First-principles data

| Compound | Space group | Theory | Mean atomic volume [A^3/atom] |
|---|---|---|---|
| CsTlCl3 | Fm-3m | rev-vdW-DF2 | 34 |
| lithium yttrium tungstate (LiYW2O8) | P2/c, monoclinic | r2SCAN | 12 |
| Ho6Rh2Au | P-6, hexagonal | r2SCAN | 24 |
| FeSbTe | P2_1/c, monoclinic | r2SCAN | 21 |